DFT results

Q: What does HISS give for a neutral vacancy on the vanadium sublattice (v_V) in Mo2V (space group Cmcm) (36-atom cell)?
A: The DOS within ~0.4 eV of E_F is 0.514 states/eV per atom.

Q: What does r²SCAN+SOC give for neutral antisite Al on the Ag sublattice (Al_Ag) in Al3Cu4Ag (space group Pmma) (32-atom cell)?
A: The DOS within ~0.4 eV of E_F is 0.201 states/eV per atom.

Task: estimate the DFT-PBEsol result for CoLa4Cl5 (space group C2/m).
Answer: DOS within ~0.4 eV of E_F 0.599 states/eV per atom

Q: What does DFT-HSE06 give for BiSn4La3 (space group I4/mcm)?
A: The DOS within ~0.4 eV of E_F is 0.464 states/eV per atom.

Task: estimate the DFT-HSE06 result for ZnCuTi6 (space group P4/mmm).
Answer: DOS within ~0.4 eV of E_F 0.910 states/eV per atom

Task: estimate the r²SCAN+rVV10 result for a neutral Pt vacancy (site 4 of 5) in VMoPt14 (space group P4/mmm) (32-atom cell).
Answer: DOS within ~0.4 eV of E_F 0.952 states/eV per atom, spin polarization near the Fermi level 12.23 %, net magnetic moment of the simulation cell (spin only) 1.87 μB and largest single-site spin moment (m_max) 1.373 μB

Q: What does DFT-r2SCAN give for Si substituting for Sb (Si_Sb) (4-fold site) in PdUSb2 (space group P4/nmm) (1 in 16)?
A: The DOS within ~0.4 eV of E_F is 0.820 states/eV per atom, the spin polarization near the Fermi level is -6.50 %, the net magnetic moment of the simulation cell (spin only) is 0.763 μB and the largest single-site spin moment (m_max) is 2.357 μB.

Q: What does SOGGA give for neutral antisite Ag on the Pd sublattice (Ag_Pd) in Ag2Pd4La (space group I4/mmm) (28-atom cell)?
A: The DOS within ~0.4 eV of E_F is 0.404 states/eV per atom.

Task: estimate the DFT-r2SCAN result for Sb substituting for Si (5-fold site) in ZrNi2Si3 (space group C2/m) (1 in 24).
Answer: DOS within ~0.4 eV of E_F 0.353 states/eV per atom

Task: estimate the vdW-DF-cx result for a neutral vacancy on the As sublattice (V_As) in Bi2In2Sr2As (space group C2/m) (28-atom cell).
Answer: DOS within ~0.4 eV of E_F 0.393 states/eV per atom

Task: estimate the DFT-PBEsol result for CuZrGeAs (space group P4/nmm).
Answer: DOS within ~0.4 eV of E_F 0.201 states/eV per atom

Task: estimate the DFT (LDA) result for NiCo7B8 (space group Pm) (remark: doubtful: the average over energy may be far from the value at the Fermi level itself, and can even change the other way).
Answer: DOS within ~0.4 eV of E_F 0.334 states/eV per atom